DFT results

* clean (111) surface of platinum, reaction RuCpEt(CO)2 → Ru(C5H5)Et(CO)* + CO* (RuCpEt(CO)2 = dicarbonyl(cyclopentadienyl)(ethyl)ruthenium), in-plane cell area 1.07 nm², pressure of the gas 10 Pa: transition-state theory on rev-vdW-DF2//r2SCAN+rVV10 (remark: this method missed its lab check on sticking probabilities; its electronic state is in doubt) base-10 logarithm of the unimolecular rate constant from the adsorbed state in s⁻¹ at 250 °C 9.4
* SiH₂F₂/Mo(321): detailed balance with unit sticking on RPBE//rev-vdW-DF2 (remark: the same calculation in rev-vdW-DF2 missed its lab check on binding energies; some starts fell apart, so it may be short-lived) log10 of the rate constant for desorption in s⁻¹ at 200 °C 2.0, log10 of the rate constant for desorption in s⁻¹ at 300 °C 4.5, log10 of the rate constant for desorption in s⁻¹ at 400 °C 6.2